Calculated properties

* aqueous reaction of HF with SiF3–N(SiH3)2 (a molecular model of silicon nitride) to cleave the Si–N linkage, 1 further explicit water, etchant at 1 mol/L, associative path: DLPNO-CCSD(T)/CBS//B3LYP-D4 plus ωB97M-V/SMD solvation (remark: this method missed its lab check; ωB97M-V's Si-N barriers are far below those from measured etch rates) ΔG‡ at 25 °C (maximum rise in G from the reactants or any prior minimum) 71.7 kJ/mol, base-10 logarithm of the per-bond Eyring rate in s⁻¹ at 25 °C and an etchant concentration of 1 mol L⁻¹ 0.2
* alpha-Al2O3, C–Ga complex (C_{O}–Ga_{Al}), in its lowest form at each charge: HSE06 (remark: the supercell may bias an open shell's anisotropy; not checked against measurements) strain derivative of the formation energy in charge state 0 under tensile biaxial strain in the (001) plane -173 meV/%, lowest slope of formation energy vs. tensile strain among defect orientations, uniaxial stress along [100], charge 0 -79 meV/%, highest slope of formation energy vs. tensile strain among defect orientations, uniaxial stress along [100], charge 0 -41 meV/%
* F-terminated m-HfO2(-111) (18.3 F nm⁻²), N atom (bonded to 3 H, and to Hf of the surface; donating an H bond to F) of intact adsorbed NH3, coverage 0.76 per nm²: PBEsol ΔSCF on r2SCAN+rVV10 geometries (remark: not checked against measurements; the surface is metastable, as it has a lower form; a bond of the surface opens) N 1s XPS peak shift in binding energy, referenced to N with 3 bonded H neighbours in NH3 vapour 1.23 eV
* hexagonal TiB2 (No. 191), interstitial F atom (F_{i}), most stable site, F next to 1 B and 3 Ti: r2SCAN closest F-B contact 1.55 Å, closest F-Ti contact 1.96 Å, distance between the F atom and the closest B site of the perfect lattice 1.27 Å
* the reaction WO2Cl2* + Si* → WO2Cl* + SiCl* on Si-terminated tetragonal WSi2(112) precovered with 12.9 O per nm², 1.24 nm² cell: optB88-vdW//rev-vdW-DF2 (remark: this method puts whole depositions too far uphill; the surface itself rearranges; an adsorbed state may be short-lived; it may split as it lands; the layer rearranges into a higher form than its reference, and a lower one may exist; may include a further rebuilding of the surface) Δ_rE for separately adsorbed species -0.30 eV
* 4H-SiC, F–O complex (F_{C}–O_{i}), 4H polytype, charge 0, Cs symmetry, local vibrational mode: the only one, an asymmetric Si-O-Si stretch: r2SCAN (remark: may lie within the host's longitudinal optical band) fraction of the mode's kinetic energy localized on the defect's O atom 0.71, higher of the kinetic energy distribution (KED) fractions for the 2 silicon atoms 1.64 Å from the defect's oxygen 0.10, mode KE fraction on one Si at 1.64 Å from defect O (lower of 2 values) 0.08, angle between the c axis and the displacement of the defect O atom 36 °
* non-crystalline Ga-Zn oxide of metal composition Ga:Zn = 2:1, Zn atom (bonded to 3 O; to 4 O without the defect; 2.44 Å from the defect) at an O vacancy holding one H (charge +1; as H on metal; the missing O was bonded to 2 Ga and 1 Zn; nearest metals Ga at 2.1 Å, Zn at 2.4 Å, Ga at 2.5 Å, Ga at 2.6 Å and Zn at 3.2 Å): HSE06 on r2SCAN geometries (remark: such values missed their lab check; a learned potential made the glass) QCC C_Q for Zn-67 53.9 MHz
* β-Si3N4(0001) surface terminated with 6.0 NH2 and 6.0 NH per nm², band of the wag of CH2 bonded to two C (one mode per cell) at the reacting site after the step N-H* + Si(nPr)(OMe)3 → N-Si(nPr)(OMe)2* + MeOH, 1.5 nm² cell: r2SCAN+rVV10 (remark: the product may have lower forms) share of the assigned vibration in the band 67 %
* the reaction CpH* → (Cp)* + H* on Al/Ru-terminated RuAl(110): optB88-vdW//rev-vdW-DF2 (remark: not checked against measurements) Δ_rE for separately adsorbed species -0.25 eV
* amorphous SiO2 with a surface OH density of 4.1 nm⁻², etch step (*O)2SiF2 + SF4(g) → (*O)SiF3 + *OSF3 (SF4 breaking the Si-O back bond; once the site has reacted with 1 HF), at the Si that starts bonded to F at 1.57, F at 1.58, O at 1.59 and O at 1.61 Å, whose 1.61 Å bond breaks, 1.45 nm² cell: transition-state theory on r2SCAN+rVV10 (remark: this method missed its lab check on barriers; a higher saddle may lie on the way; a lower path may exist; one patch of a glass that a learned potential made; one site of one small amorphous model; the surface is metastable, as it has a lower form) log10 of the reaction rate per free site in s⁻¹ from the gas phase at 1 Torr and 25 °C -0.9, log10 of the reaction rate per free site in s⁻¹ from the gas phase at 1 Torr and 250 °C -0.3, log10 of the reaction rate per free site in s⁻¹ from the gas phase at 1 Torr and 600 °C 0.1, log base 10 of the per-second reaction rate constant of the adsorbed species at 25 °C 0.7, log base 10 of the per-second reaction rate constant of the adsorbed species at 250 °C 5.2, log base 10 of the per-second reaction rate constant of the adsorbed species at 600 °C 7.6
* AlN:Ca,Ti (16.7 and 16.7 cat%, respectively), layered hexagonal structure with the layers fixed flat, clamped to the wurtzite phase's (0001) plane at -3% biaxial strain, one quasi-random Al32Ca8Ti8N48 cell: PBEsol (remark: not checked against measurements) relative energy (wurtzite film = 0) 511.5 meV per formula unit
* transition state of the gas-phase silylation Hf(N(CH3)2)3Cp + Si2H6 → Hf(N(CH3)2)2(SiH3)Cp + SiH3N(CH3)2, singlet path: ωB97X-D3(BJ) abs(ν_imag) 231 cm^-1, length of the additional Hf-Si bond between the two reactants 2.89 Å, Hf–Si Mayer BO (additional inter-reactant bond) 0.27, length of the additional Hf-H bond between the two reactants 2.43 Å, Hf–H Mayer BO (additional inter-reactant bond) 0.17, q_Hirshfeld (first reactant fragment) 0.18 e